DFT results

formula	symmetry	system	functional	energy relative to the unstrained cell [meV/atom]	mean in-plane stress, positive in tension [GPa]
HfNb3O8	R-3m	-2% biaxial strain in the (0001) plane	PET-OMAD-S (machine-learned potential)	8.730	-7.122